formula, symmetry, expt., method, remark, formation energy from the elements [eV per atom]
Zr₆InC, R-3, -, PBEsol, -, -0.32
Zr₂MoGe₆, C222, -, r2SCAN+SOC, doubtful: it includes the strain energy of another functional's geometry, -0.37
AgInSe₂, P3m1, AgInSe2 (I-42d): formation enthalpy = -241.8 kJ/mol, r2SCAN, -, -0.44
two-layer pseudowollastonite (CaSiO₃), -, "formation enthalpy = -1578 kJ/mol, or -3.271 eV/atom (α, pseudowollastonite, 298 K)", LDA, doubtful: it includes the strain energy of another functional's geometry, -3.38
Hf₆Ga₂N, Fm-3m, -, r2SCAN, -, -0.61
PbSn₅S₆, C2/m, -, r2SCAN, -, -0.44
In₃Se₂S₂, C2/m, -, r2SCAN+SOC, doubtful: it includes the strain energy of another functional's geometry, -0.68
MgCuAgTiS₄, I-4, -, AM05, -, -0.80
β-RbCrCl₃, -, -, AM05, not the ground state; doubtful: it includes the strain energy of another functional's geometry, -1.43
SnGe₄C, I-4m2, -, r2SCAN+SOC, doubtful: it includes the strain energy of another functional's geometry, 0.51
ZrSn₂Se₆, R-3, -, MACE-MPA-0 (machine-learned potential), doubtful: it includes the strain energy of another functional's geometry, -0.62
SrSO₃, P2₁/m, SrSO3 (phase not stated): formation enthalpy = -1177 kJ/mol (298 K), r2SCAN+D4, doubtful: it includes the strain energy of another functional's geometry, -2.46
Fe₂AlSi, P4/mmm, -, HSE06, doubtful: it includes the strain energy of another functional's geometry, 0.04
Sn₂Ge₆Se₆TeS, Imm2, -, PBEsol, -, -0.26
AgSb₃Te₄, I4/mmm, -, OFR2, doubtful: it includes the strain energy of another functional's geometry, -0.02
La₄CoTe₂, I4/mmm, -, r2SCAN, -, -1.00